| crystal | space group | functional | net magnetic moment [μB per atom] |
|---|---|---|---|
| Pt$_2$Ni | I4/mmm, No. 139 | DFT (PBEsol) | 0.46 |